First-principles data

Compound & System & Theory & Remark & d$_{min}$(Co–Si), adsorbate Co to surface Si [Å] & Shortest Co_ads–Co_surf distance [Å] & d$_{min}$(Cl–Si), adsorbate Cl to surface Si [Å] & Intra-adsorbate Co–Cl bond length [Å] \\
\hline
CoCl on Co/Si-terminated CoSi(100) with 13.7 preadsorbed Si atoms per nm² & 1.17 nm² cell & rev-vdW-DF2 & the surface itself rearranges; the layer rearranges into a higher form than its reference, and a lower one may exist & 2.21 & 2.75 & 2.22 & 2.49 \\